AgCu7 in Cmmm, neutral C interstitial, 32-atom cell; HSE06; density of states within about 0.4 eV of the Fermi energy: 0.229 states/eV per atom
Ti5Al2C2N in R-3m, neutral N vacancy, 40-atom cell, from the pure elements; SevenNet-0 (machine-learned potential); E_form: 4.16 eV
LaAuS2 in Pbcm, Cl substituting for S (5-fold site), 1 in 16; TM; theoretical widest gap in the density of states around EF: 1.227 eV; theoretical E_gap (HOMO-LUMO): 0.000 eV
ZrPd2In, (110) slab, about 7 Å thick, with Pb for the outermost In; BLYP (remark: doubtful); density of states within about 0.2 eV of the Fermi energy: 0.618 states/eV per atom
InAl2PSb2 in P3m1, (11-20) surface, 8.5 Å film; LDA; conduction band minimum below the vacuum level: 4.24 eV
Au6AgIn2, (100) film, about 9 Å thick; HSEsol; density of states within about 0.2 eV of the Fermi energy: 0.268 states/eV per atom
AgTl3Te2 in P21/c, neutral Tl on the Ag site, 24-atom cell; PBEsol; theoretical E_gap (HOMO-LUMO): 0.169 eV; theoretical widest gap in the density of states around EF: 0.227 eV
monoclinic AlNbO4 in C2/m, Se substituting for Al, 1 in 6; r2SCANh (remark: doubtful: the cell isn't fully relaxed); theoretical widest gap in the density of states around EF: 2.129 eV; theoretical E_gap (HOMO-LUMO): 2.129 eV; total spin moment ms of the cell: 1 μB; largest on-site spin moment: 0.221 μB